Computed values

Task: estimate the PBEsol on r2SCAN geometries result for Mo solute in tantalum carbide [Fm-3m, no. 225] (rich limits from the elemental reference phases or the onset of spontaneous vacancy formation, neglecting secondary compound phases) (remark: the same calculation in r2SCAN missed its lab check; this route is in doubt).
Answer: Q (V_Ta mechanism, equilibrium, Ta-rich, from the most stable site) 8.41 eV and C-rich equilibrium activation enthalpy of diffusion via V_Ta, with its most stable site as the zero of energy 7.98 eV